Calculations on Sc4CoZnAlGa [R-3m] (2 + 2 superlattice) with BEEF-vdW yield a density of states within about 0.4 eV of the Fermi level of 0.556 states/eV per atom, a spin polarisation near the Fermi level of 9.49 % and a largest spin moment on one atom of 1.130 μB.

With DFT-LDA, we obtain for cubic Fe3Ge [Pm-3n, No. 223] a formation energy of -0.12 eV per atom.

With optB88-vdW, we obtain for hexagonal TaMoC2 [P-6m2, No. 187] (4:4 superlattice) (remark: doubtful: it includes the strain energy of another functional's geometry) a formation energy of -0.28 eV per atom.

In the lab, InAs (Fm-3m) shows a bulk modulus of 40.6 GPa (rock-salt, high-pressure phase, extrapolated to zero pressure, EDXD). Calculations on rock-salt indium(III) arsenide with DFT (PBEsol) yield a bulk modulus of 72 GPa.

Calculations on trigonal Li2Lu2Pd2SiGe [P3m1, No. 156] (3:3 superlattice) with DFT (PBEsol) yield a bulk modulus of 107 GPa.

With r2SCAN meta-GGA, we obtain for Rb2K2ZnCdPbSn [Cm] (2 + 2 superlattice) a volume of 39.1 Å³ per atom.

Calculations on monoclinic SiGeO4 [P2_1, No. 4] (4:4 superlattice) with DFT (PBEsol) yield a mean electron effective mass of 0.73 electron masses.

With DFT (PBEsol), we obtain for Nb5Pd [P4/mmm] a density of states within about 0.4 eV of the Fermi level of 1.037 states/eV per atom.

With mBEEF, we obtain for Cr2C [I4/mcm] a density of states within about 0.4 eV of the Fermi level of 0.801 states/eV per atom.

With r2SCAN meta-GGA, we obtain for cubic KFeO3 [Pm-3m, No. 221] a net magnetic moment of 0.90 μB per atom.

Calculations on HfZrTeSe [Pm] (2 + 2 superlattice) with r2SCAN meta-GGA yield a density of 8.784 g/cm³, a mean distance to the nearest neighbour of 2.779 Å, a lattice constant a of 6.807 Å, a lattice constant b of 3.647 Å, a lattice constant c of 14.51 Å and a β of the conventional cell of 90.01 °.

Calculations on tetragonal Ru2Al3 [I4/mmm, No. 139] with r2SCAN meta-GGA yield a lattice constant a of 3.075 Å, a lattice constant c of 14.30 Å, a density of 6.954 g/cm³, a mean distance to the nearest neighbour of 2.541 Å and a mean distance from Ru to its 14 nearest neighbours of 2.774 Å.

Calculations on tetragonal Sr2Y2O4IBr [P4mm, No. 99] (1:1 superlattice) with DFT (PBEsol) yield a volume of 21.2 Å³ per atom.

Calculations on monoclinic In4TeS [C2/m, No. 12] (2:2 superlattice) with HSE06 hybrid DFT yield a density of states within about 0.4 eV of the Fermi level of 0.229 states/eV per atom.

With SevenNet-0 (machine-learned potential), we obtain for tetragonal Sn3Te [P4/mmm, No. 123] a formation energy of -0.14 eV per atom.

With HSE06+D3, we obtain for a sheet of Te2As2S (two layers, parallel, Te over S) an ionization potential of 5.07 eV.

As measured, BaO2 (I4/mmm) has a formation enthalpy of -629.7 kJ/mol, or -2.175 eV/atom (298 K). Calculations on tetragonal BaO2 [I4/mmm] with DFT-LDA (remark: doubtful: it includes the strain energy of another functional's geometry) yield a formation energy of -2.20 eV per atom.

With PET-MAD-S 1.6 (machine-learned potential), we obtain for tetragonal TiRh4Cd2Al [P4/mmm, No. 123] a shear modulus (Hill average) of 64.49 GPa, a Young's modulus (Hill average) of 172.2 GPa, an elastic constant C11 of 266.1 GPa, an elastic constant C12 of 115.0 GPa, an elastic constant C13 of 139.6 GPa and an elastic constant C33 of 244.3 GPa.

With DFT-LDA, we obtain for NbMoS4 [R-3m] (1 + 1 superlattice) a density of states within about 0.4 eV of the Fermi level of 0.489 states/eV per atom.

With DFT-LDA, we obtain for tetragonal Ir2Co2SiGe [P4mm, No. 99] (1:1 superlattice) a density of states within about 0.4 eV of the Fermi level of 1.196 states/eV per atom, a spin polarisation near the Fermi level of -10.83 % and a largest spin moment on one atom of 0.362 μB.

Calculations on Na2SrSeS [P3m1] (1 + 1 superlattice) with DFT (PBEsol) yield a formation energy of -1.46 eV per atom.

Calculations on tetragonal Ta8MnFeP2 [P422, No. 89] (1:1 superlattice) with DFT (PBEsol) yield a formation energy of -0.43 eV per atom.

Calculations on CaCuAuSn2 [P2/c] (2 + 2 superlattice) with HSE06 hybrid DFT yield a volume of 23.1 Å³ per atom.

In experiments on AlP (cubic, F-43m), the formation enthalpy is -0.8519 eV/atom (298 K). Calculations on NiAs-type aluminium phosphide with RPA@r²SCAN yield a formation energy of -0.50 eV per atom.

Calculations on tetragonal LaAuCuSn2 [P4/nmm, No. 129] with r2SCAN meta-GGA (remark: doubtful: it includes the strain energy of another functional's geometry) yield a formation energy of -0.59 eV per atom.

With HSE06 hybrid DFT, we obtain for BaPtSnGe2 [I4mm] a volume of 23.3 Å³ per atom.

Calculations on orthorhombic TaCuNiPd [Pmm2, No. 25] (2:2 superlattice) with PET-OMat-S (machine-learned potential) yield a volume of 13.8 Å³ per atom.

Calculations on monoclinic magnesium tin nitride (MgSnN2) [Cm, No. 8] with DFT (PBEsol) yield a volume of 14.0 Å³ per atom.

Calculations on tetragonal CoNiGa2 [P4/mmm, No. 123] (4:4 superlattice) with CHGNet 0.3.0 (machine-learned potential) yield a volume of 12.1 Å³ per atom.

With DFT (PBEsol), we obtain for orthorhombic copper germanium selenide a density of states within about 0.4 eV of the Fermi level of 0.196 states/eV per atom.

With BEEF-vdW, we obtain for orthorhombic MoWCr10 [Pmma, No. 51] (2:2 superlattice) a calculated band gap of 0.00 eV.

With r2SCAN meta-GGA, we obtain for cubic CsKNb2N4 [F-43m, No. 216] a mean electron effective mass of 0.36 electron masses.